hydroxyl-covered monoclinic ZrO2(-111) with a bridging OH density of 4.5 × 10¹⁴ cm⁻², F atom (bonded to B) of intact adsorbed BF3, surface coverage 0.75 nm⁻² by r2SCAN+rVV10 (remark: a bond of the surface opens) -> internuclear distance of the fluorine-boron bond 1.37 Å, height relative to the topmost heavy atom of the surface before adsorption 1.4 Å